Simulation summary

[r²SCAN+rVV10] dimer-reconstructed Si(100)-(2×1) surface with each dimer atom capped by one Cl, etch step (*Ge)SiCl3 + Cl(g) → *Ge• + SiCl4(g) (Cl• breaking the last Si-Ge back bond, from the Si side; once the site has reacted with 2 Cl2; Ge in place of three of the site's Si neighbours), periodic surface cell, 1.18 nm² in area (remark: not checked against measurements; includes the strain of a crowded layer; other bonds change too; without the halogen atom's spin-orbit coupling): reaction energy (from the separated reactants to the separated products) = -4.40 eV, reaction energy (from the separated reactants to the adsorbed products, before desorption) = -4.72 eV
[r²SCAN+rVV10] β-Si3N4(0001) with 6.0 OH/nm² and 6.0 NH/nm², reaction O-H* + Mo(cht)(CO)3 → O-Mo(CO)3(cht·H)* (Mo(cht)(CO)3 = tricarbonyl(cycloheptatriene)molybdenum), 1.50 nm² of surface per supercell (remark: the slab has a lower form): Bader charge of the reacting O atom at the transition state = -1.46 e, Bader charge of the reacting H atom at the transition state = 0.43 e, Bader charge of the reacting Mo atom at the transition state = 1.48 e, Bader charge of the reacting C atom at the transition state = -0.15 e
[r²SCAN with semicore states] a-InGaZnO4 (cooling rate 3 K/ps), In atom (bonded to 6 O at 2.09 to 2.37 Å), non-defective cell, melt-quench realization 7 (remark: such values missed their lab check, which had only other elements; a learned potential made the glass): quadrupole coupling C_Q of ¹¹⁵In = 136 MHz
[rev-vdW-DF2] Rh in place of one Ni atom 1.7 Å below the Ni/Si-terminated NiSi(111) surface, axes b < a < c: height of Rh above the clean surface's top atoms = -1.55 Å, displacement of Rh from the lattice site = 0.14 Å, distance from Rh to the nearest Si = 2.34 Å, distance from Rh to the nearest Ni = 2.70 Å, Bader charge of Rh = -1.10 e, largest displacement of a host atom = 0.25 Å
[CCSD(T)//ωB97X-D3(BJ)] dissociative electron attachment to gas-phase NiI(NH2) forming NH2⁻ and NiI (remark: not checked against measurements): thermochemical threshold energy at 0 K = 2.22 eV
[PBEsol] OCH3-terminated α-cristobalite SiO2(101) (4.9 OCH3/nm²), band of the O-C stretch of CH3 bonded to O (mixed with the Si-O stretch of O bonded to C and Si; skeletal bend at Si bonded to four O; 8 modes per cell), computational cell 1.6 nm² in area (remark: such values missed their lab check in r2SCAN+rVV10): harmonic wavenumber (intensity-weighted mean) = 1121 cm-1
[scalar-relativistic r²SCAN] an isolated pair of neutral Na and Ir atoms, lowest electronic state found, the interaction energy over the bare nuclei's repulsion (remark: not checked against measurements): screening function (0.6 Å apart) = 0.0336, screening function (0.7 Å apart) = 0.0229, screening function (0.8 Å apart) = 0.0160
[RPBE ΔSCF on r²SCAN+rVV10 geometries] gaseous difluoromethane (CH2F2), F atom (bonded to C; one of 2 alike), free gas-phase molecule: core-level F 1s binding energy (from the vacuum level, calibrated to one measured line) = 693.62 eV, core-level F 1s binding-energy shift (relative to F bonded to H in gaseous HF) = -0.69 eV
[PBEsol] the Σ21 (541)[-111] symmetric tilt grain boundary in bcc Fe (remark: not checked against measurements): work of separation = 4.51 J/m²
[r²SCAN-D4//ωB97X-D3(BJ)] the gas-phase reaction Ru(C2H5)Cp(CO) + SiH3OH → RuH(OSiH3)(C2H5)Cp(CO), second reactant: a molecular model of a lone silanol, in its smallest model; surface modeled: silica (remark: not checked against measurements): activation enthalpy at 298 K (from separated reactants, singlet path) = 55.6 kJ/mol
[HSE06] magnesia, Mg monovacancy (V_{Mg}), charge +1, spin 3/2, about C2v symmetry, nucleus: O with 5 Mg at 2.12 to 2.23 Å, with the most spin, mean of 2 alike (remark: HSE06, which gave the structure, may spread the hole too far): isotropic ¹⁷O hyperfine coupling a = -15.2 MHz, axial ¹⁷O hyperfine coupling b (A∥ = a + 2b) = -38.2 MHz, quadrupole coupling eQVzz/h of ¹⁷O = -14.4 MHz, field-gradient asymmetry η = 0.02, net spin on the atom (in its Voronoi cell) = 0.775 electrons, net s spin on the atom (in its PAW sphere) = 0.012 electrons
[LAK + Boltzmann transport with a constant relaxation time] tetragonal HfCd in P4/nmm, r2SCAN-relaxed structure (remark: the same calculation in r2SCAN missed its lab check on Hall coefficients for a constant mean free path; a component's sign depends on the scattering that is assumed): ordinary weak-field Hall coefficient at 295 K (negative if electron-like) (field along a) = 6.20 ×10⁻¹⁰ m³/C, ordinary weak-field Hall coefficient at 295 K (negative if electron-like) (field along c) = 0.428 ×10⁻¹⁰ m³/C, ordinary weak-field Hall coefficient at 295 K (negative if electron-like) (averaged over directions) = 4.28 ×10⁻¹⁰ m³/C
[ωB97M-V/SMD//B3LYP-D4 with 12 explicit outer waters] [VOCl(OH)(H2O)3]⁺(aq) = [VO2Cl(H2O)3](aq) + H⁺(aq) (remark: this method missed its lab check; the method's mean absolute error on like measurements is 1.6 log units): pKa at 25 °C = -1.6, standard Gibbs energy of reaction at 25 °C = -9.0 kJ/mol
[r²SCAN+rVV10] beryllium-doped TiO2 anatase (1 Be in place of titanium and 1 vacant oxygen site in 12 formula units), energetically most favorable arrangement found, no external stress, Cm space group, axes of the anatase parent cell with a ≤ b (remark: not checked against measurements): lattice constant a = 3.677 Å, lattice constant b = 3.770 Å, lattice constant c = 9.728 Å, volume per formula unit = 33.70 Å³, largest deviation of a cell angle from 90° = 1.3 degrees
[a mean-field microkinetic model on r²SCAN+rVV10//rev-vdW-DF2 (worse than guessing on published processes)] Co(CO)3(NO)/SiH3Cl thermal ALD of CoSi2 (Co(CO)3(NO) dosed first) on Si-terminated CoSi2(111), doses: 10 Pa for 2 s then 100 Pa for 10 s, with 5 s purges (remark: this model missed its lab check; the model has no sink for the precursor's carbon, so any that stays limits growth; saturation is unsure, as dense layers rebuild the surface; no growth of CoSi2, with solid SiO2 favoured; that may be false, as this functional puts deposition too far uphill): net Co growth per cycle (100 °C) = 0.00 atoms/nm², net Si growth per cycle (100 °C) = 0.00 atoms/nm²
[PBEsol + transition-state theory with r²SCAN vibrations] orthorhombic zirconium disilicide in Cmcm, 0.2 atomic percent excess silicon (remark: the same calculation in r2SCAN missed its lab check on diffusion in compounds; a lower path may exist): Arrhenius activation energy at 300 °C of the net-transport (not tracer) diffusivity of Zr (along c) = 4.30 eV, log10 of the net-transport (not tracer) diffusivity of Zr in cm²/s at 100 °C (along c) = -58.9, log10 of the net-transport (not tracer) diffusivity of Zr in cm²/s at 300 °C (along c) = -38.6, log10 of the net-transport (not tracer) diffusivity of Zr in cm²/s at 400 °C (along c) = -33.0
[r²SCAN on r²SCAN+rVV10 geometries] 2H polytype of MoS2 (P63/mmc) with tantalum replacing 12.5% of the molybdenum (2.3×10²¹ dopant atoms per cm³), layered bulk, periodic dopants (q = 0), undoped r2SCAN+rVV10 cell, w/o SOC (remark: the same calculation in HSE06 missed its lab check): calculated change in the band gap (undoped host with as many holes in jellium) = 0.022 eV, optical effective mass (undoped host with as many holes in jellium) = 0.977 m_e, unscreened plasma energy (undoped host with as many holes in jellium) = 1.80 eV
[scalar-relativistic CCSD(T)] Fe + Sr system (two neutral atoms in free space), spin-polarized (unrestricted), lowest state found (remark: unlike r2SCAN's): net number of unpaired spins (0.5 Å apart) = 0.00, net number of unpaired spins (2.2 Å apart) = 4
[PBEsol ΔSCF on r²SCAN+rVV10 geometries] bare Mo(110), F atom (in F3W; bonded to W, and to Mo of the surface; one of 2 alike) of the adsorbed product of the step WF4* → WF3* + F* (earlier: WF6 dissociates at its bond to F, then the fragment gives F to the face), coverage 0.89 per nm² (remark: not checked against measurements; the product may have lower forms): core-level F 1s binding-energy shift (relative to F bonded to W in gaseous WF6, after adding the adsorbate-free surface's work function) = -3.99 eV
[optB88-vdW//rev-vdW-DF2] surface reaction Al(CH3)3Cl_ads → Al(CH3)2Cl_ads + CH3_ads over Co(0001) (remark: the same calculation in rev-vdW-DF2 missed its lab check; a bond is so stretched that an adsorbate may be little more than its pieces; a reactant or product has no intact minimum; the top lies below the separated reactants or products): activation barrier from the adsorbed reactant = -0.01 eV
[r²SCAN+rVV10] GaEt3 adsorbed on TiN(111), with a full layer of NH in the places of the next N, coverage 1.08 per nm², intact (remark: an idealized termination): net Bader charge on the adsorbate = -0.02 e, work function change on adsorption = 0.15 eV
[DD-r²SCAN] zinc-blende SiGe in F-43m, interstitial Zn, an ordered alloy, net spin 0 μB at charge +2 and 1 μB at charge +1 (remark: such values missed their lab check): emission width at 0 K (electron capture at charge +2) = 0.05 eV, emission width at 0 K (hole capture at charge +1) = 0.05 eV
[HSE06+D3(BJ)//r²SCAN+rVV10] diamond(111), with one H on each top C atom (remark: a thin slab's edges, which may be those of its other face): valence band maximum relative to the vacuum level = -4.24 eV, conduction band minimum relative to the vacuum level = -0.72 eV
[PBEsol with a finer k-mesh on r²SCAN+rVV10 geometries] short-circuited Cu(001)/wurtzite AlN(0001)/Cu(001) capacitor, tFE = 8 cation layers, Cu (FCC) strained to match the FE, single domain, abrupt metal/FE interfaces (remark: the same calculation in r2SCAN+rVV10 missed its lab check; the electrode is strained by up to 6.4%; includes any change in the interface's bonding): change in the electron barrier on polarization switching (pointing away from the electrode minus toward it) = 0.80 eV
[r2SCAN] wurtzite AlN with 16.7% Gd on the cation sublattice, (0001) film, εxx = εyy = -3%, single SQS cell (Al40Gd8N48) (remark: the same calculation in r2SCAN+rVV10 missed its lab check): optical permittivity perpendicular to c = 4.82, optical permittivity along c = 4.99
[PBEsol] layered perovskite Sr2TiO4 (Ruddlesden-Popper type) with Pb occupying 1 of the Sr sites in every 4 formula units, stress-free, space group Cm, the ideal Ruddlesden-Popper cell's axes a ≤ b, single domain at 0 K and fixed strain (remark: the same calculation in r2SCAN+rVV10 missed its lab check; the cell is polar, so this may be a frozen ferroelectric's response): permittivity between fields of ±1 MV/cm (along a) = 94.4, polarization induced by 1 MV/cm (along a) = 8.27 μC/cm², energy density stored at 1 MV/cm (along a) = 3.96 J/cm³
[HSE06 + transition-state theory with a kT/h prefactor] DB_Si (back-bonded to 1 Ge + 1 O + 1 Si) in the near-interface region of SiO2/Si0.5Ge0.5(001) with Si0.5Ge0.5 strained in plane to Si, 0.7 Å into the Si0.5Ge0.5 from interface 2, total charge +1, reaction: among the atoms of Si-H + H in a bond of the channel, a step that breaks Si-H and Si-H and forms Si-Si and H-H (remark: one path at one site in one model; a more direct path may be much lower; the H2 is bound to the site; this method missed its lab check): log10 of the zero-point-corrected forward rate per second (at 125 °C) = 1.3, log10 of the zero-point-corrected forward rate per second (at 400 °C) = 6.3, log10 of the zero-point-corrected reverse rate per second (at 125 °C) = 6.0, log10 of the zero-point-corrected reverse rate per second (at 400 °C) = 9.1
[a mean-field microkinetic model on rev-vdW-DF2 (worse than guessing on published processes)] thermal ALD of NiSi2 on Si-terminated NiSi2(111) from Ni(tmeda)Cl2, then SiCl4, then H2, doses: 10 Pa for 2 s then 100 Pa for 10 s then 100 Pa for 10 s, with 5 s purges, tmeda: tetramethylethylenediamine (remark: this model missed its lab check; growth from the precursor alone may be false; the model has no sink for the precursor's carbon, so any that stays limits growth; some by-products' volatility is assumed; saturation is unsure, as dense layers rebuild the surface; self-limited growth, off the film's composition): net Ni growth per cycle (400 °C) = 3.9 atoms/nm², net Si growth per cycle (400 °C) = 0.0083 atoms/nm²
[r²SCAN ΔSCF] alpha-Al2O3 in R-3c, Se on O's site, charge 0, atom: Al with 5 O at 1.77 to 2.12 Å and 1 Se at 2.15 Å, 2.2 Å from the defect (remark: such values missed their lab check, which had only other elements): core-level Al 2p binding-energy shift (relative to the perfect crystal) = -0.53 eV, initial-state part of the Al 2p shift (relative to the perfect crystal) = -0.26 eV, final-state (screening) part of the Al 2p shift (relative to the perfect crystal) = -0.27 eV
[RPBE + Boltzmann transport] L12 Cu3Au (remark: the same calculation in r2SCAN missed its lab check): phonon-limited resistivity at 295 K = 3.31 μΩ cm, phonon-limited resistivity at 373 K = 4.24 μΩ cm, phonon-limited resistivity at 673 K = 7.70 μΩ cm
[ωB97M-V//ωB97X-D3(BJ)] loss of Cl⁺ from gas-phase PbCl4⁺ leaving neutral PbCl3 (remark: not checked against measurements): dissociation energy at 0 K = 4.50 eV
[r²SCAN+rVV10] GaEt3 adsorbed on hydroxylated bixbyite In2O3(111), with 3.4 bridging OH per nm², coverage 0.56 per nm², intact (remark: at best metastable, as a reacted form is lower in r2SCAN+rVV10): shortest bond from adsorbate Ga to surface O = 2.05 Å, largest change in Ga-C bond length on adsorption = 0.062 Å